First-principles data

DFT-LDA predicts that a (1 0 0)-oriented surface of Rb2PdSe2 in Immm, no. 71 (3.8 Å thick) has a theoretical band gap of 0.00 eV.

optB88-vdW predicts that Al-site Sn (site 4 of 4) in ordered Ga0.5Al0.5As0.125Sb0.875 in Cm, no. 8 (substituted fraction x = 1/12) has a theoretical maximum gap around the Fermi energy of 0.239 eV and a theoretical HOMO-LUMO gap of 0.000 eV.

r2SCAN meta-GGA gives a (1 0 0)-oriented surface of MgMnP in P4/nmm, no. 129 (3.7 Å thick) an E_surf of 1.06 J m-2.

r2SCAN meta-GGA predicts that anti-rutile dititanium nitride has a DOS within ~0.2 eV of EF of 0.453 states/eV per atom.

HISS predicts that a (11-20)-oriented surface of Sc3S2 in R-3m, no. 166 (3.6 Å thick) has a DOS within ~0.2 eV of EF of 0.868 states/eV per atom.

WC predicts that Bi substituting for As in Ca2Rh2As in P-1 (1 in 6) has a DOS within ~0.4 eV of EF of 0.400 states/eV per atom.

r²SCAN+rVV10 gives a neutral Pd antisite on the Te site in PdGeTe in P2_13, no. 198 (24-atom cell, chemical potentials of the pure elements) (remark: doubtful: it includes the strain energy of another functional's geometry) an E_f of 1.57 eV.

BEEF-vdW predicts that the (001) surface of La2CrO6 in C2/c (16.0 Å film) has an EA of 3.46 eV.

vdW-DF3-opt2 predicts that a (0 1 0)-oriented surface of ordered In0.6Ga0.4As0.8Sb0.2 in Cm, no. 8 (6.4 Å thick) (remark: doubtful: it includes the strain energy of another functional's geometry) has an E_surf of 0.62 J m-2.

r2SCAN meta-GGA predicts that LaYMg4Cd2 in P4/mmm, no. 123 has a formation enthalpy of -0.17 eV atom⁻¹.

DFT (PBEsol) predicts that Mn2FeGe in F-43m, no. 216 (remark: doubtful) has a DOS within ~0.2 eV of EF of 0.393 states/eV per atom, a mean carrier speed at the Fermi energy of 1.926 10⁵ m/s, a spin polarisation near the Fermi level of 71.79 %, a VRH shear modulus G of 121.9 GPa, a Young's modulus E in the Hill approximation of 309.7 GPa and a c11 of 327.5 GPa.

PET-OMat-S (machine-learned potential) predicts that Pt-site Ni (10-fold site) in MoPt2Si3 in Pmc2_1, no. 26 (substituted fraction x = 1/8) has a ΔE_sub of 0.46 eV.